Calculated properties

Crystal, Symmetry, Functional, Remark, K_0 [GPa]
La4SnS3, I4/mmm, PET-OMat-S (machine-learned potential), -, 66
La2Ir2Ni, Immm, HSE06 hybrid DFT, -, 119
WTiSi2, Imm2, DFT (PBEsol), -, 186
CrNi2Pd, P4/mmm, DFT (PBEsol), -, 211
Gd3HfO, P-4m2, DFT (PBEsol), -, 82
Be3Zn3S4Te2, P3m1, DFT (PBEsol), -, 73
In6P5As, Pmm2, PET-OMAD-S (machine-learned potential), -, 63
InGa3Ge4O14, R-3m, MACE-MPA-0 (machine-learned potential), -, 177
GaB2Sb3, P3m1, PET-OMAD-S (machine-learned potential), -, 77
Cs4Ag2PAs, Amm2, DFT (PBEsol), -, 19
CaTl2Br4, C2/m, SevenNet-l3i5 (machine-learned potential), -, 14
RaCd2P2, P-3m1, DFT (PBEsol), -, 56
PtZn3, Pmm2, HSE06 hybrid DFT, -, 131
RbSnScF6, P1, PET-MAD-S 1.6 (machine-learned potential), doubtful, 19
InAl2AsPSb, C2, DFT (PBEsol), -, 64
NiIn2, I4/mcm, DFT (PBEsol), -, 91